DFT results

When Al substituting for Mg (next to 3 In, 3 Ir, 4 Mg and 1 Ni) in Mg4IrNiIn2 (P-6m2) (25% Al) is calculated with GGA-PBEsol, the density of states within about 0.4 eV of the Fermi energy is 0.388 states/eV per atom. We ran GGA-PBEsol on MgSrBaH6 (P3m1, #156) and found that its static dielectric constant κ is 16.4.